First-principles data

HSE06 (partly with r²SCAN force constants) + T-matrix and Boltzmann transport gives a La-for-Ge substitution in zinc-blende GeSi (ordered structure, charge state -1, off-center La resembling an interstitial–vacancy pair, free-carrier scattering neglected, defect concentration 1 × 10²⁰ cm⁻³) (remark: the same calculation in r2SCAN missed its lab check on dopants that give free carriers; from a small supercell, whose images affect the defect strongly; the real, disordered material conducts heat much less well; rough, as an atom is too loosely held to be harmonic) a mean phonon-defect scattering rate (0.5 THz) of 0.22 ns⁻¹, a mean phonon-defect scattering rate (1 THz) of 150 ns⁻¹, a mean phonon-defect scattering rate (1.5 THz) of 180 ns⁻¹, a mean phonon-defect scattering rate (2 THz) of 170 ns⁻¹, a mean phonon-defect scattering rate (3 THz) of 160 ns⁻¹ and a mean phonon-defect scattering rate (4 THz) of 140 ns⁻¹.
r²SCAN + T-matrix and Boltzmann transport predicts that a Cu-for-B substitution in boron nitride (F-43m, cubic) (net charge -2 per defect, number density 1 x 10^20/cm^3, scattering by free charge carriers excluded) (remark: this method missed its lab check on dopants that give free carriers; the defect's scattering is probably a little low) has a mean phonon-defect scattering rate (3 THz) of 0.74 ns⁻¹, a mean phonon-defect scattering rate (4 THz) of 3.8 ns⁻¹, a mean phonon-defect scattering rate (6 THz) of 350 ns⁻¹, a mean phonon-defect scattering rate (8 THz) of 120 ns⁻¹, a mean phonon-defect scattering rate (12 THz) of 63 ns⁻¹ and a mean phonon-defect scattering rate (16 THz) of 130 ns⁻¹.
r²SCAN + T-matrix and Boltzmann transport predicts that an Au-for-Zn substitution in wurtzite zinc oxide (P6_3mc, hexagonal) (q = -1, Au relaxed off-site, no electron–phonon scattering, defect density 1e20 cm⁻³) (remark: this method missed its lab check on dopants that give free carriers; the defect's scattering is probably a little low; the longest shear waves are probably too slow) has a mean phonon-defect scattering rate (0.5 THz) of 0.12 ns⁻¹ and a mean phonon-defect scattering rate (1 THz) of 3.3 ns⁻¹.
HSE06 (partly with r²SCAN force constants) + T-matrix and Boltzmann transport gives Ni on Si's site in 4H-SiC (P63mc) (4H polytype, hexagonal (h) Si site, charge -1, 3 unpaired electrons, no free-carrier scattering, 1e20 defects/cm³) (remark: the same calculation in r2SCAN missed its lab check on dopants that give free carriers; the defect's scattering is probably a little low; leaves out scattering by the defect's spin or reorientation; from a small supercell, whose images affect the defect strongly) a mean phonon-defect scattering rate (2 THz) of 0.16 ns⁻¹, a mean phonon-defect scattering rate (3 THz) of 1.1 ns⁻¹, a mean phonon-defect scattering rate (4 THz) of 6.1 ns⁻¹, a mean phonon-defect scattering rate (6 THz) of 260 ns⁻¹, a mean phonon-defect scattering rate (8 THz) of 91 ns⁻¹ and a mean phonon-defect scattering rate (12 THz) of 81 ns⁻¹.
HSE06 (partly with r²SCAN force constants) + T-matrix and Boltzmann transport predicts that a Cr-for-Ga substitution in monoclinic gallium(III) oxide (1×10²⁰ cm⁻³ neutral defects on octahedrally coordinated Ga sites, 3 unpaired spins each) (remark: the same calculation in r2SCAN missed its lab check; leaves out scattering by the defect's spin or reorientation; the longest shear waves are probably too slow) has a mean phonon-defect scattering rate (1 THz) of 0.045 ns⁻¹.
HSE06 (partly with r²SCAN force constants) + T-matrix and Boltzmann transport gives O on C's site in C (Fd-3m) (neutral, 2 unpaired electrons, 1e20 defects/cm³) (remark: the same calculation in r2SCAN missed its lab check; leaves out scattering by the defect's spin or reorientation; from a small supercell, whose images affect the defect strongly) a mean phonon-defect scattering rate (4 THz) of 0.27 ns⁻¹, a mean phonon-defect scattering rate (6 THz) of 1.6 ns⁻¹, a mean phonon-defect scattering rate (8 THz) of 6.5 ns⁻¹, a mean phonon-defect scattering rate (12 THz) of 120 ns⁻¹, a mean phonon-defect scattering rate (16 THz) of 150 ns⁻¹ and a mean phonon-defect scattering rate (24 THz) of 110 ns⁻¹.
HSE06 (partly with r²SCAN force constants) + T-matrix and Boltzmann transport predicts that a F interstitial defect in cubic indium arsenide (F-43m, cubic) (net charge -1 per defect, number density 1 x 10^20/cm^3, scattering by free charge carriers excluded) (remark: the same calculation in r2SCAN missed its lab check on dopants that give free carriers; the defect's scattering is probably a little low) has a mean phonon-defect scattering rate (0.5 THz) of 0.061 ns⁻¹, a mean phonon-defect scattering rate (1 THz) of 2.2 ns⁻¹, a mean phonon-defect scattering rate (1.5 THz) of 61 ns⁻¹ and a mean phonon-defect scattering rate (2 THz) of 31 ns⁻¹.
r²SCAN + T-matrix and Boltzmann transport predicts that Ru on Ga's site in zinc-blende GaAs (F-43m) (charge +1, no free-carrier scattering, 1e20 defects/cm³) (remark: this method missed its lab check on dopants that give free carriers; the defect's scattering is probably a little low) has a mean phonon-defect scattering rate (0.5 THz) of 0.0080 ns⁻¹, a mean phonon-defect scattering rate (1 THz) of 0.12 ns⁻¹, a mean phonon-defect scattering rate (1.5 THz) of 0.85 ns⁻¹, a mean phonon-defect scattering rate (2 THz) of 5.6 ns⁻¹, a mean phonon-defect scattering rate (3 THz) of 18 ns⁻¹ and a mean phonon-defect scattering rate (4 THz) of 9.1 ns⁻¹.